We ran r²SCAN on a neutral Si vacancy (4-fold site) in NbNiSi2 in P4/nmm (32-atom cell) and found that its density of states N(E) averaged over approximately EF ± 0.4 eV is 0.535 states/eV per atom, its electron spin polarization in an energy window around EF is -4.24 %, its M_tot per cell is 1.781 μB and its largest local spin magnetic moment μ_spin is 0.216 μB.
When orthorhombic CoPt₃Cu₅ in Fmm2 is calculated with GGA-PBEsol, the density of states N(E) averaged over approximately EF ± 0.4 eV is 0.811 states/eV per atom, the electron spin polarization in an energy window around EF is -48.93 %, the largest local spin magnetic moment μ_spin is 1.813 μB and the mixing energy relative to Co₄Cu₅ and Pt₄Cu₅ in the I4/mmm structure is -18.91 meV/atom.
We ran HSE on Fe substituting for Ni in Sr2NiSi3 in Pmm2 (1 in 4) and found that its density of states N(E) averaged over approximately EF ± 0.4 eV is 0.252 states/eV per atom, its electron spin polarization in an energy window around EF is -0.67 %, its M_tot per cell is 2.991 μB and its largest local spin magnetic moment μ_spin is 2.970 μB.
We ran LDA on the neutral As vacancy (V_As) (site 1 of 3) in orthorhombic In₇As₅Sb₂ in Immm (28-atom host supercell) and found that its density of states N(E) averaged over approximately EF ± 0.4 eV is 0.457 states/eV per atom.
When Ir on the Co site (Ir_Co) (6-fold site) in orthorhombic NbCoCu in Amm2 (1 of 12 replaced) is calculated with r²SCAN, the density of states N(E) averaged over approximately EF ± 0.4 eV is 0.924 states/eV per atom, the electron spin polarization in an energy window around EF is -11.26 %, the M_tot per cell is 25.05 μB and the largest local spin magnetic moment μ_spin is 1.816 μB.
We ran GGA-PBEsol on Si on the Pt site (Si_Pt) in L10 NiPt in P4/mmm (1 of 16 replaced) and found that its density of states N(E) averaged over approximately EF ± 0.4 eV is 1.488 states/eV per atom, its electron spin polarization in an energy window around EF is -28.20 %, its M_tot per cell is 12.72 μB and its largest local spin magnetic moment μ_spin is 0.612 μB.
We ran r²SCAN on the neutral La vacancy (V_La) in tetragonal La₂AlSi₂ in P4/mbm (30-atom host supercell) and found that its density of states N(E) averaged over approximately EF ± 0.4 eV is 0.394 states/eV per atom.
We ran GGA-PBEsol on the neutral Ni vacancy (V_Ni) in cubic ScNi₄Ga in F-43m (24-atom host supercell) and found that its density of states N(E) averaged over approximately EF ± 0.4 eV is 0.802 states/eV per atom.
We ran GGA-PBEsol on the neutral Zn vacancy (V_Zn) (next to 6 Al, 4 Ti and 2 Zn) in orthorhombic Ti₂Zn₃Al₃ in Pmmm (32-atom host supercell) (remark: doubtful: the average over energy may be far from the value at the Fermi level itself, and can even change the other way) and found that its density of states N(E) averaged over approximately EF ± 0.4 eV is 0.408 states/eV per atom.
We ran LDA on Cd on the Al site (Cd_Al) in cubic V₆AlSn in Pm-3 (1 of 4 replaced) and found that its density of states N(E) averaged over approximately EF ± 0.4 eV is 1.390 states/eV per atom.
When Sc on the Sn site (Sc_Sn) in hexagonal Cu₃Sn in P6₃/mmc (1 of 6 replaced) is calculated with r2SCAN+SOC, the density of states N(E) averaged over approximately EF ± 0.4 eV is 0.299 states/eV per atom.
We ran r²SCAN on tetragonal MoPt₃ in P4/mmm and found that its density of states N(E) averaged over approximately EF ± 0.4 eV is 0.777 states/eV per atom.
When rhombohedral Al₈C₃N₄ in R-3m is calculated with r²SCAN, the density of states N(E) averaged over approximately EF ± 0.4 eV is 0.085 states/eV per atom.
We ran r²SCAN on hexagonal BaAu₃Ga₂ in P6/mmm and found that its density of states N(E) averaged over approximately EF ± 0.4 eV is 0.419 states/eV per atom.
When monoclinic IrNi₇GeSi₇ in Pm is calculated with r2SCAN+rVV10, the density of states N(E) averaged over approximately EF ± 0.4 eV is 0.263 states/eV per atom.
We ran r2SCAN+D3(BJ)-ATM on the neutral Au vacancy (V_Au) (next to 2 Au and 6 Sn) in trigonal AuCuSn₂ in P-3m1 (36-atom host supercell) and found that its density of states N(E) averaged over approximately EF ± 0.4 eV is 0.331 states/eV per atom.
When As on the Sn site (As_Sn) in rhombohedral Sc₄Ru₂GaSn in R-3m (1 of 4 replaced) is calculated with r²SCAN, the density of states N(E) averaged over approximately EF ± 0.4 eV is 0.484 states/eV per atom.
We ran GGA-PBEsol on the neutral N vacancy (V_N) (site 1 of 2) in trigonal Hf₈C₃N₃S₂ in P-3m1 (48-atom host supercell) and found that its density of states N(E) averaged over approximately EF ± 0.4 eV is 0.307 states/eV per atom.
We ran BEEF-vdW on tetragonal Fe₄CoAl₅ in P4/mmm and found that its density of states N(E) averaged over approximately EF ± 0.4 eV is 0.971 states/eV per atom, its electron spin polarization in an energy window around EF is -56.35 % and its largest local spin magnetic moment μ_spin is 0.752 μB.
When Sb substituting for Si (site 3 of 5) in Si5C in P2/m (1 in 20) is calculated with GGA-PBEsol, the density of states N(E) averaged over approximately EF ± 0.4 eV is 0.148 states/eV per atom.
When a neutral Au interstitial (Auᵢ) in tetragonal BaAuAgGe₂ in I-4m2 (25-atom host supercell) is calculated with GGA-PBEsol, the density of states N(E) averaged over approximately EF ± 0.4 eV is 0.356 states/eV per atom.
We ran GGA-PBEsol on orthorhombic ordered BaPt₂As₀.₂₅P₀.₇₅ in C222 and found that its density of states N(E) averaged over approximately EF ± 0.4 eV is 0.388 states/eV per atom and its mixing energy relative to BaPt₂P and BaPt₂As in the I41/amd structure is -4.417 meV/atom.
We ran HISS on trigonal Ti₂C in P-3m1 and found that its density of states N(E) averaged over approximately EF ± 0.4 eV is 0.496 states/eV per atom.
We ran LDA on rhombohedral Cr₂AlC in R-3m and found that its density of states N(E) averaged over approximately EF ± 0.4 eV is 0.960 states/eV per atom, its electron spin polarization in an energy window around EF is -8.42 % and its largest local spin magnetic moment μ_spin is 0.529 μB.
When tetragonal Hf₄ZrN₄ in I4/m is calculated with r²SCAN, the density of states N(E) averaged over approximately EF ± 0.4 eV is 0.368 states/eV per atom.
When Eu substituting for Ba in BaFeNiP2 in Imm2 (1 in 6) is calculated with r²SCAN, the density of states N(E) averaged over approximately EF ± 0.4 eV is 0.592 states/eV per atom, the electron spin polarization in an energy window around EF is 13.72 %, the M_tot per cell is 6.944 μB and the largest local spin magnetic moment μ_spin is 6.898 μB.
We ran GGA-PBEsol on Au on the Ir site (Au_Ir) in monoclinic Mg₃Ir₂Cu in C2/m (1 of 8 replaced) and found that its density of states N(E) averaged over approximately EF ± 0.4 eV is 0.297 states/eV per atom.
When a neutral O interstitial in Mg5Ta3N8 in R-3m (32-atom cell) is calculated with GGA-PBEsol, the density of states N(E) averaged over approximately EF ± 0.4 eV is 0.149 states/eV per atom.
When rhombohedral Y₈Ge₃TeSe₄ in R-3m is calculated with GGA-PBEsol, the density of states N(E) averaged over approximately EF ± 0.4 eV is 0.264 states/eV per atom.
When orthorhombic LuAlSi in Cmcm is calculated with GGA-PBEsol, the density of states N(E) averaged over approximately EF ± 0.4 eV is 0.297 states/eV per atom.
When tetragonal Ti₃MnFe₂ in P4/mmm is calculated with SOGGA11, the density of states N(E) averaged over approximately EF ± 0.4 eV is 0.688 states/eV per atom, the electron spin polarization in an energy window around EF is -10.82 % and the largest local spin magnetic moment μ_spin is 0.317 μB.
When a neutral Pd-on-Y antisite in YPdGa2 in Cmcm (32-atom cell) is calculated with WC, the density of states N(E) averaged over approximately EF ± 0.4 eV is 0.453 states/eV per atom.